First-principles data

## cobalt aluminide (CoAl) (space group #166), ε_biax = +1% in the (0001) plane
PBEsol results
length of lattice vector a: 2.709 angstrom
c lattice constant: 11.44 angstrom
density ρ: 5.886 g/cm3
mean nearest-neighbour distance: 2.466 angstrom
shortest Al nearest-neighbour distance: 2.466 angstrom
longest Al–neighbour distance in the first coordination sphere: 2.709 angstrom
experiment: unstrained Co0.4989Al0.4989 (alloy, B2, Pm-3m): density = 6000 kg/m³ (polycrystal)

## indium gallium aluminum arsenide In2Ga3AlAs6 (space group #8)
PBEsol results
length of lattice vector a: 15.24 angstrom
unit-cell edge length b: 4.091 angstrom
c lattice constant: 9.785 angstrom
density ρ: 5.182 g/cm3
mean nearest-neighbour distance: 2.479 angstrom
interaxial angle β in the conventional cell: 105.9 degrees

## tin platinum selenide SnPtSe4 (space group #12), ε_biax = +1.2% in the (100) plane
PBE+D3(BJ) results
length of lattice vector a: 12.58 angstrom
unit-cell edge length b: 3.856 angstrom
c lattice constant: 6.657 angstrom
density ρ: 7.611 g/cm3
mean nearest-neighbour distance: 2.570 angstrom
shortest Se nearest-neighbour distance: 2.525 angstrom

## platinum palladium nickel silicide Pt3Pd2Ni3Si4 (space group #6), +1.5% uniaxial strain parallel to [001]
PBE results
length of lattice vector a: 6.288 angstrom
unit-cell edge length b: 3.558 angstrom
c lattice constant: 7.288 angstrom
density ρ: 11.06 g/cm3
mean nearest-neighbour distance: 2.354 angstrom
shortest Si nearest-neighbour distance: 2.220 angstrom

## β-nickel monoaluminide
PBEsol results
length of lattice vector a: 2.862 angstrom
density ρ: 6.069 g/cm3
mean nearest-neighbour distance: 2.478 angstrom
shortest Al nearest-neighbour distance: 2.478 angstrom
longest Al–neighbour distance in the first coordination sphere: 2.478 angstrom
experiment: a = 2.89 Å (β, cP2), density = 5.86 g/cm³

## ordered Ge0.5Si0.5O2 (space group #5), ε_biax = -1% in the (001) plane
PBEsol results
length of lattice vector a: 4.931 angstrom
unit-cell edge length b: 8.800 angstrom
c lattice constant: 8.480 angstrom
density ρ: 2.974 g/cm3
mean nearest-neighbour distance: 1.649 angstrom
shortest Si nearest-neighbour distance: 1.610 angstrom

## WReS4 (space group P-3m1)
PBE+D3(BJ) results
length of lattice vector a: 3.154 angstrom
c lattice constant: 23.94 angstrom
density ρ: 8.024 g/cm3
mean nearest-neighbour distance: 2.398 angstrom

## AuSbSSe (space group R3m), at 3 GPa
PBEsol results
length of lattice vector a: 3.948 angstrom
c lattice constant: 23.04 angstrom
density ρ: 6.883 g/cm3
mean nearest-neighbour distance: 2.385 angstrom

## TaNbMo2Al12 (space group Pmmm), -1.5% biaxial strain in the (001) plane
r2SCAN results
length of lattice vector a: 3.734 angstrom
unit-cell edge length b: 7.545 angstrom
c lattice constant: 8.468 angstrom
density ρ: 5.495 g/cm3
mean nearest-neighbour distance: 2.646 angstrom
shortest Mo nearest-neighbour distance: 2.604 angstrom

## ordered Hf0.25Ti0.75O2 (space group #12), -0.8% uniaxial strain parallel to [001]
PBE results
length of lattice vector a: 9.422 angstrom
unit-cell edge length b: 6.087 angstrom
c lattice constant: 4.670 angstrom
density ρ: 5.582 g/cm3
mean nearest-neighbour distance: 1.974 angstrom
shortest Ti nearest-neighbour distance: 1.952 angstrom

## rhombohedral perovskite BiAlO3, under an applied pressure of 3 GPa
PBE results
length of lattice vector a: 5.388 angstrom
c lattice constant: 13.32 angstrom
density ρ: 8.448 g/cm3
mean nearest-neighbour distance: 1.982 angstrom
average distance from the Al site to its 6 nearest neighbors: 1.932 angstrom
experiment: BiAlO3 (perovskite, R3c) at ambient pressure: density = 8.201 g/cm³ (from unit-cell volume); BiAlO3 (trigonal, R3c) at ambient pressure: a = 5.375, c = 13.393 Å

## TaW3S2Se6 (space group #6), -1.5% uniaxial strain parallel to [001]
PBE+D3(BJ) results
length of lattice vector a: 5.692 angstrom
unit-cell edge length b: 3.283 angstrom
c lattice constant: 12.32 angstrom
density ρ: 9.158 g/cm3
mean nearest-neighbour distance: 2.500 angstrom
shortest S nearest-neighbour distance: 2.424 angstrom